DFT results

[PBEsol ΔSCF on r²SCAN+rVV10 geometries] bare, unpassivated (-111) surface of the monoclinic polymorph of ZrO2, surface Zr atom (bonded to 6 O, and to Cl of the adsorbate; 1.3 Å below the adsorbate-free surface's top heavy atom; one of 2 alike) beside intact adsorbed MoOCl4, coverage 0.75 × 10¹⁴ cm⁻² (remark: its lab check passed, but had no case like this; partly dissociated, with a bond stretched by over 18%; less sure for a transition metal in a compound): Zr 3d5/2 binding energy shift relative to the substrate peak = -0.01 eV